DFT results

formula  space group  case  method  result  measured
Au-Cu-Sn compound AuCuSn$_2$  P-3m1, trigonal  +3% uniaxial deformation along [1-100]  PET-MAD-S 1.6 (machine-learned potential)  volume 20.9 Å^3/atom  -
indium nitride InN  -  -  PBE0  theoretical E$_g$ (direct) 1.461 eV  band gap 0.7 eV (300 K, direct)